Simulation summary

Crystal & Space group & Theory & Remark & Result \\
\hline
VFe4AlSi2 & R-3m & r2SCAN meta-GGA & - & rms displacement at 298 K (Si, c) 0.057 Å; rms displacement at 298 K (Si, perpendicular to c) 0.057 Å \\
Mn1 O7 Sn1 Sr3 & I4mm, No. 107 & r2SCAN+U and PBEsol+U & has imaginary modes & electronic permittivity 6.28; refractive index 2.51; birefringence 0.396; reflectance below the gap 0.184; electronic polarisability 24.1 Å³ per formula unit; highest polar longitudinal frequency 853 cm-1 \\